[HSE06 on r²SCAN geometries] amorphous InGaZnO4 (cooled at 270 K/ps), O atom (bonded to 1 In and 2 Ga; 4.00 Å from the defect) at an O vacancy (charge 0; the missing O was bonded to 1 In, 1 Ga and 2 Zn; nearest metals Ga at 1.7 Å, In at 1.8 Å, Zn at 2.5 Å, Zn at 2.6 Å and Ga at 3.4 Å) (remark: such values missed their lab check; a learned potential made the glass): ¹⁷O NMR quadrupolar coupling parameter C_Q = 5.48 MHz